Crystal	Symmetry	Functional	Result
Rb<sub>3</sub>SbO<sub>3</sub>Se	R3c, No. 161	r²SCAN+rVV10	mean Bader charge (Rb) 0.84 e; mean Bader charge (Sb) 2.38 e; mean Bader charge (O) -1.30 e; mean Bader charge (Se) -0.98 e
Sr(OH)Cl·4H<sub>2</sub>O	P-1, No. 2	r²SCAN+rVV10	mean Bader charge (Sr) 1.69 e; mean Bader charge (O) -1.28 e; mean Bader charge (H) 0.61 e; mean Bader charge (Cl) -0.79 e
Y<sub>3</sub>Pt<sub>2</sub>Zn<sub>4</sub>	C2/m, No. 12	DFT-r2SCAN	mean Bader charge (Y) 1.73 e; mean Bader charge (Pt) -1.82 e; mean Bader charge (Zn) -0.39 e
Y<sub>6</sub>PtBi<sub>2</sub>	P-62m, No. 189	r²SCAN+rVV10	mean Bader charge (Y) 1.29 e; mean Bader charge (Pt) -3.46 e; mean Bader charge (Bi) -2.15 e
ErAs	Fm-3m, No. 225	DFT-r2SCAN	mean Bader charge (Er) 1.75 e; mean Bader charge (As) -1.75 e
PdTi<sub>4</sub>S<sub>8</sub>	F-43m, No. 216	DFT-r2SCAN	mean Bader charge (Pd) 0.32 e; mean Bader charge (Ti) 1.84 e; mean Bader charge (S) -0.96 e
CsK<sub>4</sub>Pu<sub>3</sub>O<sub>12</sub>	C2/m, No. 12	r²SCAN+U	mean Bader charge (Cs) 0.90 e; mean Bader charge (K) 0.87 e; mean Bader charge (Pu) 2.72 e; mean Bader charge (O) -1.05 e
AgZn<sub>2</sub>GaSe<sub>4</sub>	Pm, No. 6	DFT-r2SCAN	mean Bader charge (Ag) 0.32 e; mean Bader charge (Zn) 0.83 e; mean Bader charge (Ga) 1.08 e; mean Bader charge (Se) -0.77 e
tetragonal NaNbO<sub>3</sub>	P4/mbm, No. 127	DFT-r2SCAN	mean Bader charge (Na) 0.90 e; mean Bader charge (Nb) 2.91 e; mean Bader charge (O) -1.27 e
NbV<sub>5</sub>Sb<sub>2</sub>	P-4m2, No. 115	DFT-r2SCAN	mean Bader charge (Nb) 0.26 e; mean Bader charge (V) 0.47 e; mean Bader charge (Sb) -1.30 e
La<sub>2</sub>Rh<sub>4</sub>PtGe<sub>3</sub>	P-4m2, No. 115	DFT-r2SCAN	mean Bader charge (La) 1.63 e; mean Bader charge (Rh) -0.68 e; mean Bader charge (Pt) -0.74 e; mean Bader charge (Ge) 0.06 e
ZrAgZn<sub>11</sub>	C2/m, No. 12	DFT-r2SCAN	mean Bader charge (Zr) 1.45 e; mean Bader charge (Ag) -0.56 e; mean Bader charge (Zn) -0.08 e
Sr<sub>2</sub>AgAl<sub>4</sub>Ge<sub>3</sub>	P-4m2, No. 115	DFT-r2SCAN	mean Bader charge (Sr) 1.37 e; mean Bader charge (Ag) -1.49 e; mean Bader charge (Al) 1.21 e; mean Bader charge (Ge) -2.03 e
C8H11BF4N6O2	P-1	r²SCAN+rVV10	mean Bader charge (C) 0.91 e; mean Bader charge (H) 0.39 e; mean Bader charge (B) 2.52 e; mean Bader charge (O) -1.27 e; mean Bader charge (N) -1.34 e; mean Bader charge (F) -0.86 e
Zr<sub>12</sub>PtIn<sub>3</sub>	P4/mmm, No. 123	DFT-r2SCAN	mean Bader charge (Zr) 0.59 e; mean Bader charge (Pt) -2.57 e; mean Bader charge (In) -1.50 e
Ta<sub>10</sub>Ga<sub>6</sub>N	P-31m, No. 162	DFT-r2SCAN	mean Bader charge (Ta) 0.82 e; mean Bader charge (Ga) -1.06 e; mean Bader charge (N) -1.84 e
TaSn	P2<sub>1</sub>3, No. 198	DFT-r2SCAN	mean Bader charge (Ta) 0.64 e; mean Bader charge (Sn) -0.64 e
La<sub>3</sub>CoIn	R-3c, No. 167	DFT-r2SCAN	mean Bader charge (La) 1.03 e; mean Bader charge (Co) -1.24 e; mean Bader charge (In) -1.86 e
Fe<sub>5</sub>Ge<sub>3</sub>O<sub>12</sub>	Fdd2, No. 43	r²SCAN+U	mean Bader charge (Fe) 1.69 e; mean Bader charge (Ge) 2.45 e; mean Bader charge (O) -1.32 e
RbKGa<sub>3</sub>	I4/mmm, No. 139	DFT-r2SCAN	mean Bader charge (Rb) 0.70 e; mean Bader charge (K) 0.73 e; mean Bader charge (Ga) -0.48 e
hcp Dy	P63/mmc	DFT-r2SCAN	mean Bader charge (Dy) 0.01 e
C8H22MnSi2	P-1	r²SCAN+rVV10	mean Bader charge (Mn) 1.19 e; mean Bader charge (Si) 2.92 e; mean Bader charge (C) -0.90 e; mean Bader charge (H) 0.01 e
Tm5Os4Ge10	P4/mbm	DFT-r2SCAN	mean Bader charge (Tm) 1.65 e; mean Bader charge (Os) -1.17 e; mean Bader charge (Ge) -0.36 e
MnGe	C2/m, No. 12	DFT-r2SCAN	mean Bader charge (Mn) 0.63 e; mean Bader charge (Ge) -0.63 e